Within HSE06, the (11-20) face of rhombohedral InGaAl3Sb5 (R3m, #160) (8.8 Å film) is found to have a surface energy of 0.53 J/m2.
Within GGA-PBEsol, the (110) face of monoclinic Au3Ag2Sn2 (C2/m, #12) (7.6 Å film) (remark: doubtful: the cells may differ in a second way, such as a distortion that only some of them made, so their differences needn't come from the stated change) is found to have a surface energy of 0.65 J/m2.